Simulation summary

| crystal | symmetry | case | method | remark | result |
|---|---|---|---|---|---|
| hexagonal Al₆CuLi₃Ni₂Y₆ | P6̄ | - | optPBE-vdW | doubtful: it includes the strain energy of another functional's geometry | formation energy per atom -0.39 eV/atom |
| triclinic Sn₄TiS₉Se | P1 | neutral tin antisite on the sulfur site (site 9 of 9), 30-atom supercell, referenced to the pure elements | LDA | doubtful: it includes the strain energy of another functional's geometry | defect formation energy 1.14 eV |
| B2 AlGd | Pm3̄m | - | r2SCAN | - | DOS near E_F (about ±0.2 eV) 0.409 states/eV per atom; average Fermi velocity 5.114 10⁵ m/s; spin polarization around the Fermi energy 1.54 %; maximum local spin moment 6.868 μ_B |
| tetragonal Zn₄MoTi₅ | P4/mmm | - | SevenNet-l3i5 (machine-learned potential) | - | formation energy per atom -0.23 eV/atom |
| Zr4FeCu3 | P4/mmm | - | PET-OMat-S (machine-learned potential) | - | bulk elastic modulus 116 GPa |
| InBiS2 | C2/m | (010) surface, 3.7 Å film | r2SCAN+SOC | doubtful: it includes the strain energy of another functional's geometry | surface formation energy 0.23 J/m2 |
| SnTe | Fmmm | - | optB88-vdW | - | DOS near E_F (about ±0.4 eV) 0.266 states/eV per atom |
| PdIn | Pm-3m | Pt substituting for In, 1 in 16 | r2SCAN | - | length of lattice vector a 3.257 Å; avg. dopant–NN distance (8 neighbors) 2.886 Å; change in average atomic volume -0.841 % |
| orthorhombic CdSiPAs | I2₁2₁2₁ | - | optB88-vdW | - | computed largest gap near E_F 0.962 eV; computed E_LUMO − E_HOMO 0.962 eV |
| triclinic SnPb₆PTe₆ | P1 | dopants on mutually distant sites | LDA | doubtful: it includes the strain energy of another functional's geometry | energy change ΔE on forming the pair from isolated defects 0.183 eV |
| rhombohedral Ta₂Be₁₇ | R3̄m | neutral beryllium vacancy (12-fold site), supercell size: 38 atoms | PBEsol | - | DOS near E_F (about ±0.4 eV) 0.192 states/eV per atom |
| cubic NiCo₄Nb | F4̄3m | niobium-site tungsten, site fraction 1/4 | r2SCAN+rVV10 | - | substitution energy 1.05 eV |
| tetragonal NiZrGe | P4/nmm | - | r2SCAN+rVV10 | - | cell volume per atom 15.6 A^3/atom |
| orthorhombic ordered W₀.₂₅Mo₀.₇₅Se₂ | Imm2 | neutral selenium vacancy (site 3 of 4), 24-atom supercell, referenced to the pure elements | HSE06 | doubtful: it includes the strain energy of another functional's geometry | defect formation energy 3.16 eV |
| tetragonal Co₅Si | P4/mmm | - | HSE06 | doubtful: it includes the strain energy of another functional's geometry | formation energy per atom -0.13 eV/atom |
| TiAl3-type Pd3In | I4/mmm | Pb substituting for In, 1 in 8 | SG4 | doubtful: it includes the strain energy of another functional's geometry | substitution energy 0.71 eV |
| monoclinic Mg₃Ba₂Si₄ | C2/m | magnesium-site aluminum (site 2 of 3), 8.33% Al doping | r2SCAN | - | length of lattice vector a 12.12 Å; b-axis length 4.603 Å; unit-cell parameter c 15.59 Å; avg. dopant–NN distance (4 neighbors) 2.684 Å; change in average atomic volume -0.834 % |
| monoclinic Bi₄TeSeS | P2₁/m | - | r2SCAN+D3(BJ) | - | mass density 8.108 g/cm3; mean nearest-neighbour distance 2.940 Å; length of lattice vector a 7.409 Å; b-axis length 4.285 Å; unit-cell parameter c 14.09 Å; conventional unit cell angle β 100.2 ° |
| triclinic InZn₁₁Ru₂ | P1 | two solute atoms near each other | HSE06 | - | DOS near E_F (about ±0.4 eV) 0.296 states/eV per atom |
| rhombohedral GeCr₂VS₆ | R3 | - | BEEF-vdW | - | computed bandgap energy 0.00 eV |
| tetragonal Cr₅V₄ | I4/mmm | (100) facet, 8.6 Å thick layer | PBEsol | - | surface formation energy 3.79 J/m2 |
| tetragonal Al₂S₂Te | I4₁md | - | PET-OMAD-S+D3(BJ) (machine-learned potential) | - | elastic modulus C44 27.63 GPa; max. Γ phonon freq. (computed cell) 487.1 cm^-1; Poisson's ratio from the Hill-averaged bulk and shear moduli 0.180; aggregate compressional wave velocity V_P 4.167 km s⁻¹; isotropic aggregate V_S 2.604 km s⁻¹; Debye temperature from elastic wave velocities 298.7 K |
| Sc2VRh5B2 | P4/mbm | - | PBEsol | - | DOS near E_F (about ±0.4 eV) 0.597 states/eV per atom; spin polarization around the Fermi energy 30.91 %; maximum local spin moment 0.733 μ_B |
| monoclinic ordered AlP₀.₆₂₅As₀.₃₇₅ | Pm | - | HSE06 | - | length of lattice vector a 7.856 Å; b-axis length 3.927 Å; unit-cell parameter c 11.77 Å; mass density 2.890 g/cm3; mean nearest-neighbour distance 2.386 Å; conventional unit cell angle β 109.5 ° |
| rhombohedral BiGaMg₂O₆ | R3 | neutral gallium vacancy, supercell size: 40 atoms | HSE06 | - | computed largest gap near E_F 1.979 eV; computed E_LUMO − E_HOMO 1.979 eV; total magnetization of the cell 3 μ_B; maximum local spin moment 0.677 μ_B |
| monoclinic Al₂La₈Ge | C2/m | - | MACE-MPA-0 (machine-learned potential) | - | formation energy per atom -0.30 eV/atom |
| cotunnite HfO₂ | - | hafnium-site sodium, site fraction 1/8 | PBEsol | - | substitution energy 10.84 eV |
| orthorhombic ZnCo₂Y₂ | Immm | (100) facet, 8.1 Å thick layer | r2SCAN | - | E_vac − E_F 3.35 eV |
| monoclinic AgSbS₂ | P2/c | (100) facet, 9.8 Å thick layer | HSE06 | - | mean nearest-neighbour distance 2.467 Å; slab thickness between the outermost nuclei 8.631 Å; minimum atomic pair distance r_min 2.425 Å |
| In5Ga3Te4Se4 | P3m1 | As substituting for Se (site 2 of 4), 1 in 12 | BLYP+D3(BJ) | - | computed E_LUMO − E_HOMO 0.000 eV |
| Cd2Zn4S3Se3 | P3m1 | Te substituting for S (site 1 of 3), 1 in 12 | r2SCAN | - | substitution energy 0.73 eV |
| rhombohedral HfBaS₃ | R3̄c | - | r2SCAN+SOC | doubtful: it includes the strain energy of another functional's geometry | formation energy per atom -2.16 eV/atom |